DFT results

4H-silicon carbide, silicon vacancy neighboring silicon-site magnesium, charge-state-specific ground-state geometry | DD-r2SCAN (remark: the spin is unsure; not checked against measurements) | min eig(P_ij), elastic dipole tensor, q = +1, E_F − E_VBM = 0 (positive for expansion) 2.3 eV | elastic dipole tensor, middle principal component, q = +1, E_F at VBM, positive if the defect expands the lattice 16.2 eV | P_max(q = +1, E_F = E_VBM), largest eigenvalue of the elastic dipole tensor (positive = expansion) 21.3 eV